At the PBEsol level, ZnCdMg2O4(11-20) surface in No. 156 (5.0 Å film) shows an E_vac − E_CBM of 3.9 eV.
At the SevenNet-l3i5 (machine-learned potential) level, HfAuN in R-3m (remark: without LO-TO splitting) shows a highest-frequency Γ mode without LO–TO splitting of 518 cm-1.
At the LDA level, an In atom occupying a Pb lattice site in Pb2Tl2Se3 in No. 2 (1 in 8) (remark: doubtful: the moment doesn't fit the electron count, so bands are partly filled on this k-mesh) shows a calculated maximum bandgap in the neighbourhood of the Fermi energy of 0.268 eV and a calculated energy separation between the highest filled and lowest empty states of 0.000 eV.
At the r2SCAN level, PdNi4Ir4 in No. 139 shows an average DOS within approximately ±0.4 eV of the Fermi level of 1.071 states/eV per atom, a spin polarisation in the vicinity of the Fermi level of -16.81 %, a largest on-site spin moment of 0.795 μ_B and a mixing energy relative to Ir4Ni5 and Ir4Pd5 in the I4/mmm structure of 12.30 meV/atom.
According to r2SCAN+rVV10, SrS2(010) surface in No. 15 (4.5 Å film) has an E_vac − E_CBM of 3.3 eV.
At the r2SCAN level, Zn2IrTi(010) surface in No. 11 (8.5 Å film) shows a surface energy γ of 1.8 J/m^2.
According to LAK, TaV3Ga2C2 in P3m1 (remark: doubtful: it includes the strain energy of another functional's geometry) has a formation energy per atom of -0.5 eV atom⁻¹.
At the HSE06 level, K3LaF6 in C2/m shows a mean atomic volume of 21 Å^3/atom.
At the vdW-DF level, neutral Co on the Fe site (next to 8 Co) in Pt2Co7Fe5 in No. 12 (28-atom cell, from the pure elements) (remark: doubtful: it includes the strain energy of another functional's geometry) shows an E_f of 0.4 eV.
According to r2SCAN, Pt3Co3ReMn2V3 in No. 2 (remark: doubtful) has a mean atomic volume of 13 Å^3/atom.
At the mBEEF level, BiFeSc4 in No. 15 shows an average DOS within approximately ±0.4 eV of the Fermi level of 0.830 states/eV per atom.
At the SevenNet-0 (machine-learned potential) level, Ca3ScAu4 in P4/mmm shows a mean atomic volume of 23 Å^3/atom.
At the r2SCAN level, Pt5Zr in No. 10 shows an a-axis lattice constant of 3.967 angstrom, a b lattice parameter of 4.027 angstrom, a c lattice constant of 6.341 angstrom, a mass density of 18.40 g/cc, a mean distance to the closest neighbouring atom of 2.788 angstrom and a mean Zr–neighbor distance (12 nearest neighbors) of 2.821 angstrom.
According to MS-PBEl, W3Nb(110) surface in No. 225 (4.5 Å film) has an average DOS within approximately ±0.2 eV of the Fermi level of 1.006 states/eV per atom.
According to PBEsol, Ga5Co6Hf(010) surface in No. 65 (6.1 Å film) has an average DOS within approximately ±0.2 eV of the Fermi level of 0.908 states/eV per atom, a spin polarisation in the vicinity of the Fermi level of -11.10 % and a largest on-site spin moment of 0.255 μ_B.
At the PET-OMat-S (machine-learned potential) level, a neutral Al-on-Mn antisite (6-fold site) in Mn3Al2B2 in Cmmm (35-atom cell, from the pure elements) shows an E_f of 2.1 eV.
At the r2SCAN level, an As atom occupying a Ge lattice site in Hf3GeCN in No. 164 (1 in 6) shows a ΔE_sub of -0.3 eV.
At the r2SCAN level, a Cr atom occupying a Si lattice site (site 1 of 2) in hexagonal Pt2Si (11.1% Cr) shows an average DOS within approximately ±0.4 eV of the Fermi level of 0.320 states/eV per atom, a spin polarisation in the vicinity of the Fermi level of 28.94 %, a net μ_spin per cell of 3.152 μ_B and a largest on-site spin moment of 3.079 μ_B.
According to PET-OMat-S (machine-learned potential), neutral Al on the Cu site (next to 8 Al, 3 Cu and 3 Ni) in Al6Cu3Ni2Co in No. 65 (24-atom cell, from the pure elements) has an E_f of 1.1 eV.
According to SevenNet-l3i5 (machine-learned potential), Zn4Se2STe in No. 121 has a mean atomic volume of 24 Å^3/atom.
According to r2SCAN+rVV10, Ag2Sc2Sr2Te3Se3 in No. 38 (remark: doubtful: it includes the strain energy of another functional's geometry) has a mixing energy relative to SrScAgTe3 and SrScAgSe3 in the Cmcm structure of 17.14 meV/atom.
According to WC, Sn2Ge3SiN8 in No. 160 has a calculated maximum bandgap in the neighbourhood of the Fermi energy of 1.541 eV and a calculated energy separation between the highest filled and lowest empty states of 1.541 eV.
According to LDA, Al2Mg2S2Se3 in No. 164 has a hole eff. mass (directional harmonic avg.) of 0.522 mₑ.
According to r2SCAN, the (11-20) surface of AuCoS2 in P63/mmc (8.3 Å film) has a VBM depth below vacuum of 5.7 eV.
According to r2SCAN, Cu5Ni3 in No. 69 has an average DOS within approximately ±0.4 eV of the Fermi level of 1.011 states/eV per atom.
According to HSE06, Zn3Zr16Hf2N3 in No. 2 (far pair) has an average DOS within approximately ±0.4 eV of the Fermi level of 0.600 states/eV per atom.
At the HSE06 level, PbHgO3(11-20) surface in No. 148 (5.8 Å film) shows a VBM depth below vacuum of 7.8 eV.
According to LDA, a Cl atom occupying a Se lattice site (site 1 of 4) in WTaS2Se2 in No. 6 (1 in 8) (remark: doubtful: it includes the strain energy of another functional's geometry) has a ΔE_sub of -0.4 eV.
According to r2SCAN+SOC, a neutral Mo vacancy (3-fold site) in Al2Mo3Ta3C4 in No. 164 (48-atom cell, from the pure elements) has an E_f of 1.2 eV.
According to r2SCAN, Ca2LaYAg2Te6 in C2/m has a mass density of 5.746 g/cc, a mean distance to the closest neighbouring atom of 2.930 angstrom, an a-axis lattice constant of 14.62 angstrom, a b lattice parameter of 4.391 angstrom, a c lattice constant of 11.63 angstrom and an interaxial angle β in the conventional cell of 93.55 °.
According to PBEsol, Sc4YO in No. 63 (remark: doubtful: it relaxed to a cell whose proportions differ from the given one's by over 8%) has an average DOS within approximately ±0.4 eV of the Fermi level of 1.114 states/eV per atom.
According to r2SCAN, a neutral Ca-on-Pd antisite in Ca2Pd6Sn in P-3 (27-atom cell) has an average DOS within approximately ±0.4 eV of the Fermi level of 0.383 states/eV per atom.